Simulation summary

ZnWO4 (P2/c), -1% uniaxial strain along [010] | HSE06+BSE | binding energy Eb of the lowest-energy direct exciton 0.425 eV | lowest dipole-allowed exciton energy 4.145 eV | index of refraction n at a wavelength of 589 nm accounting for electron-hole attraction 2.336; vs measured: unstrained ZnWO4 (P2/c): refractive index = 2.2
Co1 Ga1 La2 O6 (R-3) | HSE06+BSE (remark: doubtful) | binding energy Eb of the lowest-energy direct exciton 1.689 eV